Calculated properties

We ran r2SCAN meta-GGA on Mg8RhBi2 in C2/m and found that its unscreened free-carrier plasma energy ħω_p is 3.74 eV, its smallest principal Drude plasma energy ħω_p is 2.06 eV, its ħω of the lowest plasmon is 11.82 eV, its fraction of incident sunlight absorbed by an opaque specimen is 43 %, its VLT (10 nm film) is 17 % and its width of the hyperbolic region is 0.07 eV.
When Tb(SeO3)F in P2_1/m is calculated with r2SCAN shifted to the HSE06 gap (remark: 4f levels left out), the direct absorption onset at α = 1 μm⁻¹ is 5.61 eV, the calculated absorption onset relative to the band gap is 0.12 eV, the direct absorption onset at α = 10 μm⁻¹ is 6.27 eV, the absorption coefficient at 589 nm from direct transitions is 0.00 per μm and the theoretical maximum power conversion efficiency of a 0.5 μm thick solar cell from direct absorption is 0.0 %.
When Y13Ag2 in P-1 is calculated with r2SCAN meta-GGA, the interstitial electron count per f.u. is 0.12.
We ran r2SCAN shifted to the HSE06 gap on Ba2Cu(AsO4)2 in P-1 and found that its RI (long-wavelength limit) is 1.75, its clamped-ion dielectric permittivity ε(∞) is 3.06, its optical constant n at 589 nm is 1.77, its long-wavelength Δn is 0.068, its optical birefringence at 589 nm is 0.075 and its V_d is 48.
We ran r2SCAN+rVV10 on Ba3SrS4 in Cmmm and found that its bandgap pressure coefficient α_P is -36.9 meV/GPa, its calculated volume deformation potential of the band gap a_V is 1.78 eV, its calculated logarithmic volume derivative of the minimum direct bandgap is 1.77 eV and its K is 48.2 GPa.
When CaRhAu in Imma is calculated with r2SCAN meta-GGA, the maximum ρλ over the transport axes is 15.1 ×10⁻¹⁶ Ω m².
We ran r2SCAN meta-GGA on hexagonal TiB2 and found that its unscreened free-carrier plasma energy ħω_p is 3.73 eV, its smallest principal Drude plasma energy ħω_p is 3.55 eV, its −Re(ε)/Im(ε) at a wavelength of 633 nm is 0.00, its fraction of incident sunlight absorbed by an opaque specimen is 42 %, its VLT (10 nm film) is 21 % and its width of the hyperbolic region is 0.00 eV.
When TiNi3 in P6_3/mmc is calculated with r2SCAN meta-GGA, the number of electrons in occupied 3d states per Ti atom is 3.0, the occupied Ti 3d band centre relative to E_F is -2.81 eV, the number of electrons in occupied 3d states per Ni atom is 8.8 and the occupied Ni 3d band centre relative to E_F is -2.33 eV.
We ran r2SCAN meta-GGA on Ce2NiO2Se2 in P-4m2 and found that its ΔH_f is -2.50 eV per atom.
When CaZnNiF6 in P4_2nm is calculated with r2SCAN+U, the net magnetization is 0.00 μB per atom.
When La2TiAu3Ge4 in P-4m2 is calculated with r2SCAN meta-GGA, the number of electrons in occupied 5d states per La atom is 2.1, the occupied La 5d band centre relative to E_F is -2.88 eV, the number of electrons in occupied 4f states per La atom is 0.2, the occupied La 4f band centre relative to E_F is -1.99 eV, the number of electrons in occupied 3d states per Ti atom is 2.8 and the occupied Ti 3d band centre relative to E_F is -1.49 eV.
When In4Sn5 in C2/m is calculated with r2SCAN meta-GGA, the DOS(E_F) (with SOC) is 0.40 per eV per atom.